First-principles data

[DFT-LDA] NpPd2Ge2 [I4/mmm], (100) surface, 8.2 Å film: surface energy = 1.66 J/m²
[DFT (PBEsol)] orthorhombic In2CuAu8 [Immm], (001) surface, 17.7 Å thin film: surface energy = 0.99 J/m²
[DFT (r2SCAN)] Hf2CSb [P63/mmc], (11-20) surface, 8.4 Å film: surface energy = 1.76 J/m²
[DFT (r2SCAN)] Fe2PtNi [R-3m], (11-20) surface, 6.5 Å film: surface energy = 2.00 J/m²
[optB88-vdW] cubic MgBa2SO6 [Fm-3m], (110) surface, 5.5 Å thin film (remark: doubtful: it includes the strain energy of another functional's geometry): surface energy = 1.42 J/m²
[PET-OMat-S (machine-learned potential)] Nb3MoAl2C2 [P3m1], (11-20) surface, 7.7 Å film: surface energy = 2.44 J/m²
[hybrid DFT (HSE06)] cubic InCuPdHf [F-43m], (110) surface, 9.1 Å thin film (remark: doubtful: it includes the strain energy of another functional's geometry): surface energy = 1.64 J/m²
[PET-OMAD-S (machine-learned potential)] hexagonal Zr4Mg3 [P63/m], (0001) surface, 9.9 Å thin film: surface energy = 1.27 J/m²
[DFT (PBEsol)] monoclinic strontium zirconium oxide (SrZrO3) [C2/c], (110) surface, 11.1 Å thin film: surface energy = 1.60 J/m²
[DFT (r2SCAN)] tetragonal CoIrTa4 [P4/mcc], (101) surface, 7.8 Å thin film: surface energy = 2.82 J/m²
[HISS] monoclinic Y5SiSe5 [C2/m], (100) surface, 12.1 Å thin film (remark: doubtful: it includes the strain energy of another functional's geometry): surface energy = 1.29 J/m²
[DFT (r2SCAN)] tetragonal Ni2UP2 [I4/mmm], (100) surface, 3.7 Å thin film: surface energy = 1.49 J/m²
[rev-vdW-DF2] hexagonal InZn3Ag3 [P63/m], (0001) surface, 11.6 Å thin film (remark: doubtful: it includes the strain energy of another functional's geometry): surface energy = 0.82 J/m²
[DFT (r2SCAN)] Ti2MoAu [P4/mmm], (110) surface, 9.1 Å film: surface energy = 2.02 J/m²
[PET-OMAD-S (machine-learned potential)] hexagonal In3Au2 [P63/mmc], (0001) surface, 19.9 Å thin film: surface energy = 0.64 J/m²
[r2SCAN+SOC] orthorhombic BiBa4I5 [Immm], (100) surface, 7.7 Å thin film (remark: doubtful: it includes the strain energy of another functional's geometry): surface energy = 0.39 J/m²
[DFT-LDA] tetragonal GaZn4Zr5 [P4/mmm], (110) surface, 6.5 Å thin film (remark: doubtful: it includes the strain energy of another functional's geometry): surface energy = 1.83 J/m²
[DFT (r2SCAN)] tetragonal AuPtRhTi [I-4m2], (100) surface, 7.9 Å thin film: surface energy = 2.15 J/m²
[MS-B86bl] monoclinic InAg2Sr2 [C2/c], (010) surface, 12.2 Å thin film (remark: doubtful: it includes the strain energy of another functional's geometry): surface energy = 0.64 J/m²
[DFT (r2SCAN)] CrB-type yttrium monosilicide, (001) surface, 22.8 Å thin film: surface energy = 1.23 J/m²
[HISS] tetragonal NiRhP [P4/nmm], (100) surface, 6.9 Å thin film (remark: doubtful: it includes the strain energy of another functional's geometry): surface energy = 2.00 J/m²
[WC] orthorhombic Ni2MgCa2 [Immm], (100) surface, 12.4 Å thin film: surface energy = 1.20 J/m²
[hybrid DFT (HSE06)] monoclinic TiRbSe2 [C2/c], (001) surface, 11.0 Å thin film: surface energy = 0.57 J/m²
[DFT (PBEsol)] Ta5WRu4 [P4/mmm], (101) surface, 9.4 Å film: surface energy = 3.12 J/m²
[SOGGA] hexagonal Sc2Se [P63/mmc], (10-11) surface, 8.9 Å thin film (remark: doubtful: it includes the strain energy of another functional's geometry): surface energy = 1.06 J/m²
[hybrid DFT (HSE06)] monoclinic HgSbTeI [Cm], (010) surface, 8.5 Å thin film: surface energy = 0.20 J/m²
[hybrid DFT (HSE06)] YRuO3 [Pnma], (100) surface, 11.6 Å film (remark: doubtful: it includes the strain energy of another functional's geometry): surface energy = 1.58 J/m²
[DFT (r2SCAN)] orthorhombic ZnHg4Se2Te3 [Imm2], (100) surface, 8.9 Å thin film: surface energy = 0.16 J/m²
[optB88-vdW] tetragonal PdNbZr2 [P4/mmm], (110) surface, 9.5 Å thin film (remark: doubtful: it includes the strain energy of another functional's geometry): surface energy = 1.99 J/m²
[SevenNet-l3i5 (machine-learned potential)] monoclinic magnesium metavanadate (MgV2O6) [C2/c], (001) surface, 5.4 Å thin film: surface energy = 0.64 J/m²
[hybrid DFT (HSE06)] rhombohedral Ba2NF [R-3m], (10-10) surface, 3.4 Å thin film (remark: doubtful: it includes the strain energy of another functional's geometry): surface energy = 0.55 J/m²
[DFT (r2SCAN)] monoclinic Al2Ca3Ge4 [C2/m], (110) surface, 7.7 Å thin film: surface energy = 0.88 J/m²